DD-PBE0 on HSE06 geometries run on quartz (SiO2) (P3_221, trigonal), nearest-neighbor Al_Si–H_i pair, charge -1, spin 1/2, about C1 symmetry, nucleus: O with 2 Si at 1.61 to 1.62 Å, 2.45 Å from the atom with the most spin (remark: this charge is never the stable one) finished: ¹⁷O A_iso = -12.9 MHz, axial component of the ¹⁷O hyperfine tensor, (A∥ − A_iso)/2 = -3.49 MHz, electric quadrupole interaction constant eQV_zz/h of O-17 = -5.50 MHz, Voronoi spin population of the atom = 0.018 electrons
r2SCAN on HSE06 geometries run on alpha-Al2O3 (R-3c, rhombohedral), V_Al, charge +2, spin 3/2, about C1 symmetry, nucleus: O with 4 Al at 1.88 to 2.04 Å, 5.12 Å from the atom with the most spin (remark: a lower, rearranged state exists; the state is in doubt; in a test radical the isotropic part was over 25% off the all-electron value) finished: ¹⁷O A_iso = -11.7 MHz, axial component of the ¹⁷O hyperfine tensor, (A∥ − A_iso)/2 = -11.1 MHz
DD-PBE0 on HSE06 geometries run on InGaZnO4 (P2/m), N on O's site, Ga and Zn ordered in rows, charge 0, spin 1/2, on the O site with 2 Ga and 2 Zn at a mean 2.03 Å, about Cs symmetry, nucleus: O with 1 Zn at 2.00 Å and 3 In at 2.15 to 2.16 Å, 2.93 Å from the atom with the most spin finished: ¹⁷O A_iso = -8.62 MHz, axial component of the ¹⁷O hyperfine tensor, (A∥ − A_iso)/2 = -4.01 MHz, electric quadrupole interaction constant eQV_zz/h of O-17 = 0.56 MHz, Voronoi spin population of the atom = 0.021 electrons
PBEsol on HSE06 geometries run on monoclinic HfO2, Ru_Hf, charge -1, spin 1/2, about C1 symmetry, nucleus: O with 1 Ru at 2.00 Å and 2 Hf at 2.04 to 2.06 Å, 2.0 Å from the atom with the most spin finished: ¹⁷O A_iso = -0.73 MHz, axial component of the ¹⁷O hyperfine tensor, (A∥ − A_iso)/2 = -5.51 MHz, electric quadrupole interaction constant eQV_zz/h of O-17 = -3.61 MHz, Voronoi spin population of the atom = 0.030 electrons
r2SCAN on HSE06 geometries run on monoclinic ZrO2 (P2_1/c, monoclinic), C_O, charge +3, spin 1/2, on the O site with 3 Zr at a mean 2.09 Å, about C1 symmetry, nucleus: O with 4 Zr at 2.11 to 2.32 Å, 4.22 Å from the atom with the most spin (remark: in a test radical the isotropic part was over 25% off the all-electron value) finished: ¹⁷O A_iso = -7.60 MHz, axial component of the ¹⁷O hyperfine tensor, (A∥ − A_iso)/2 = -2.28 MHz
DD-PBE0 on HSE06 geometries run on wurtzite ZnO (P6_3mc, hexagonal), nearest-neighbor N_O–H_i pair, charge +1, spin 1/2, about Cs symmetry, nucleus: O with 4 Zn at 1.91 to 2.00 Å, 3.23 Å from the atom with the most spin, mean of 2 alike finished: ¹⁷O A_iso = -2.46 MHz, axial component of the ¹⁷O hyperfine tensor, (A∥ − A_iso)/2 = -4.28 MHz, electric quadrupole interaction constant eQV_zz/h of O-17 = -0.90 MHz, Voronoi spin population of the atom = 0.022 electrons